First-principles data

monoclinic ordered Hf0.5Zr0.5Cl4 (space group P2) by PBE+D3(BJ) -> shortest Zr–neighbor distance in the first coordination shell 2.323 Å, maximum distance from Zr to its first-shell neighbors 2.679 Å
monoclinic zirconium(IV) oxide by GGA-PBEsol -> shortest Zr–neighbor distance in the first coordination shell 2.050 Å, maximum distance from Zr to its first-shell neighbors 2.252 Å